Rb<sub>3</sub>AgH<sub>4</sub> (Imm2)
functional: HLE16
remark: doubtful
harmonic mean of the directional hole effective masses: 2.092 m_e

MgCd2Hg2Te5 (Imm2)
functional: r²SCAN
harmonic mean of the directional hole effective masses: 0.168 m_e

tetragonal CHN, external pressure of 3 GPa
functional: rev-vdW-DF2
remark: doubtful
harmonic mean of the directional hole effective masses: 2.034 m_e

Cs<sub>2</sub>PdO<sub>2</sub> (Immm), lattice parameters set to Rb<sub>2</sub>PdO<sub>2</sub> values
functional: r²SCAN
harmonic mean of the directional hole effective masses: 1.294 m_e
G<sub>Hill</sub>: 40.80 GPa
isotropic Young's modulus in the Voigt–Reuss–Hill (VRH) scheme: 108.2 GPa
Poisson's ratio ν<sub>H</sub> in the Hill approximation: 0.326
polycrystalline longitudinal sound velocity: 4.596 km/s

C12H8AgN5O3 (No. 5)
functional: r2SCAN+D3(BJ)
remark: doubtful
harmonic mean of the directional hole effective masses: 4.004 m_e

Y2C3N6 (C2/m)
functional: GGA-PBEsol
remark: doubtful
harmonic mean of the directional hole effective masses: 1.456 m_e

Rb<sub>2</sub>KNbO<sub>4</sub> (I-42m)
functional: GGA-PBEsol
harmonic mean of the directional hole effective masses: 2.956 m_e
G<sub>Hill</sub>: 9.07 GPa
isotropic Young's modulus in the Voigt–Reuss–Hill (VRH) scheme: 24.88 GPa
elastic modulus C<sub>11</sub>: 39.69 GPa
elastic modulus C<sub>12</sub>: 24.99 GPa

CCl<sub>3</sub>F<sub>3</sub>Ge (C2/m)
functional: r2SCAN+D3(BJ)-ATM
remark: doubtful
harmonic mean of the directional hole effective masses: 4.526 m_e

TaNO (C2/m), +0.75% shear strain between [100] and [010]
functional: GGA-PBEsol
harmonic mean of the directional hole effective masses: 1.058 m_e
strain energy: 0.138 meV/atom
shear stress: 0.435 GPa

FrLiHgSe2 (I-4m2)
functional: GGA-PBEsol
harmonic mean of the directional hole effective masses: 0.295 m_e
G<sub>Hill</sub>: 15.01 GPa
isotropic Young's modulus in the Voigt–Reuss–Hill (VRH) scheme: 37.58 GPa
elastic modulus C<sub>11</sub>: 54.45 GPa
elastic modulus C<sub>12</sub>: 10.47 GPa

CsZn2I5 (No. 5)
functional: SCAN
remark: doubtful
harmonic mean of the directional hole effective masses: 1.027 m_e

Li<sub>2</sub>SiTeO<sub>6</sub> (R3)
functional: r²SCAN
harmonic mean of the directional hole effective masses: 3.201 m_e
G<sub>Hill</sub>: 46.87 GPa
isotropic Young's modulus in the Voigt–Reuss–Hill (VRH) scheme: 121.7 GPa
elastic modulus C<sub>11</sub>: 323.3 GPa
elastic modulus C<sub>12</sub>: 116.2 GPa